At the DFT-HSE06 level, Ag2AlGaS2Te2 (C2) shows a calculated minimum vertical band gap of 1.867 eV.
According to DFT-HSE06, Lu2OS2 (P21/c) has a V/N of 18.4 A^3/atom.
At the PET-OMat-S (machine-learned potential) level, Ti2BN (Cmcm) (+3% uniaxial strain along [010], other dimensions held) shows an energy difference ΔE with respect to the unstrained lattice of 10.39 meV atom⁻¹ and a uniaxial stress (+ tensile, − compressive) of 10.26 GPa.
According to r²SCAN+SOC, Os4FeGa5 (P4/mmm) (+1.6% biaxial strain in the (110) plane) has an electronic density of states near the Fermi level (within about 0.2 eV) of 0.704 states/eV per atom, a largest single-site spin moment (m_max) of 2.331 μ_B and a maximum absolute m_orb over all atomic sites of 0.076 μ_B.
At the rVV10 level, C4H20Al4Cl2P2O6 (P-1) (remark: doubtful: the cell isn't fully relaxed; without LO-TO splitting) shows a highest-frequency Γ mode without LO–TO splitting of 3533 1/cm.
According to DFT-PBEsol, MgMnO2 (P21/m) (+2.25% shear strain between [100] and [010]) has a net magnetization of 0.00 μ_B/atom.
According to DFT-r2SCAN, silver tetracyanoborate (P-43m) (at 3 GPa) has a calculated minimum vertical band gap of 4.568 eV.
According to HSE06+D3(BJ), MgCdSn4O6 (Pm) (+2% biaxial strain in the (001) plane, other dimensions held) has a calculated minimum vertical band gap of 1.712 eV.
At the SevenNet-0 (machine-learned potential) level, Ir7Cd (Fm-3m) shows a V/N of 15.1 A^3/atom.
At the MACE-MPA-0 (machine-learned potential) level, Cu6GeO8 (Fm-3m) (at 6 GPa) shows a V/N of 12.3 A^3/atom.
At the DD-r²SCANH level, MgTiN2 (P3m1) shows a calculated minimum vertical band gap of 2.919 eV.
According to rVV10, germanium antimonide (R3m) has an elastic stiffness c33 of 36.74 GPa, an elastic stiffness c44 of 11.99 GPa and a Hill-averaged Poisson ratio of 0.274.
According to DFT-r2SCAN, CaPdZnGa2 (I-4m2) (at 2.5 GPa) has an a-axis lattice constant of 4.181 angstrom, a length of lattice vector c of 10.47 angstrom, a mass density of 6.373 g/cc, a mean nearest-neighbour (NN) spacing of 2.638 angstrom and an average distance from the Zn site to its 4 nearest neighbors of 2.502 angstrom.
According to rVV10, Rb2LiSbF6 (Fm-3m) has a ΔHf of -2.79 eV atom⁻¹.
At the PET-MAD-S 1.6 (machine-learned potential) level, Lu4SiGeS2 (Cmmm) shows a V/N of 21.3 A^3/atom.
According to SevenNet-0 (machine-learned potential), Ag6In2SnSb (P-6m2) has a V/N of 22.7 A^3/atom.